Computed values

When an As-for-Sb substitution (next to 3 Ca, 1 Hf and 2 Zr) in Ca$_{2}$HfZrSb$_{4}$ (P2/m) (1 out of 16) is calculated with v2-sregTM, the average DOS within approximately ±0.4 eV of the Fermi level is 0.250 states/eV per atom.